delafossite silver aluminium oxide(112̄0) (space group #166), film thickness 8.7 Å by r2SCAN (remark: doubtful: it includes the strain energy of another functional's geometry) → γ_surf 1.37 J/m2